gaseous GaCp3, name: tris(cyclopentadienyl)gallium | ωB97X-D3(BJ) | Hirshfeld partial charge on gallium 0.49 e | net Hirshfeld charge per cyclopentadienyl (Cp) ligand -0.16 e